According to WC, SrCu2Sn2 (C2/m, No. 12) has a lowest q = 0 optical phonon frequency ν_opt (minus sign if imaginary) of 92.58 cm-1.
According to GGA-PBEsol, Ga5As4Sb (Imm2) (on the lattice of Al5As4Sb) has a lowest q = 0 optical phonon frequency ν_opt (minus sign if imaginary) of 52.73 cm-1.
According to HISS+SOC, BaIn2O4 (I4_1/amd, No. 141) has a lowest q = 0 optical phonon frequency ν_opt (minus sign if imaginary) of 106.9 cm-1.
According to r²SCAN, LiRuP2O6 (R3, No. 146) has a lowest q = 0 optical phonon frequency ν_opt (minus sign if imaginary) of -76.17 cm-1.
At the PET-OMAD-S+D3(BJ) (machine-learned potential) level, dry ice (CO2) (at 4 gigapascals) shows a lowest q = 0 optical phonon frequency ν_opt (minus sign if imaginary) of 99.23 cm-1.
At the WC level, B4P2AsSb (P3m1, No. 156) shows a lowest q = 0 optical phonon frequency ν_opt (minus sign if imaginary) of 89.22 cm-1.
At the BEEF-vdW level, Hf2Ti2O (P4/mmm, No. 123) (lattice parameters set to Hf2Zr2O values) shows a lowest q = 0 optical phonon frequency ν_opt (minus sign if imaginary) of 81.96 cm-1.
At the GGA-PBEsol level, LaIrRh (Imma) shows a lowest q = 0 optical phonon frequency ν_opt (minus sign if imaginary) of 50.48 cm-1, an e-ph coupling constant of 0.287 and a mean free path of electrons at room temperature of 6.431 nm.
At the GGA-PBEsol level, ScAu5 (P-62m, No. 189) shows a lowest q = 0 optical phonon frequency ν_opt (minus sign if imaginary) of 55.23 cm-1, a phonon-limited in-plane resistivity ρ_ab at room temperature of 24.43 μΩ-cm, a phonon-induced electrical resistivity in the c direction at room temperature of 13.39 μΩ-cm, an e-ph coupling constant of 0.569 and a mean free path of electrons at room temperature of 7.376 nm.
At the GGA-PBEsol level, MgHgS2 (P-4m2, No. 115) (uniaxially strained by -3% along [100], zero transverse strain) shows a lowest q = 0 optical phonon frequency ν_opt (minus sign if imaginary) of 42.64 cm-1.
According to LDA, Zr2O (P-3m1, No. 164) has a lowest q = 0 optical phonon frequency ν_opt (minus sign if imaginary) of 110.1 cm-1.
According to r²SCAN, alpha-Ta2C (P-3m1) (+1.6% biaxial strain in the (11-20) plane, other dimensions held) has a lowest q = 0 optical phonon frequency ν_opt (minus sign if imaginary) of 112.2 cm-1.